Calculations on cubic lead nickel tungstate (Fm-3m, No. 225) with r2SCAN meta-GGA yield a net magnetization of 0.2 μ_B/atom.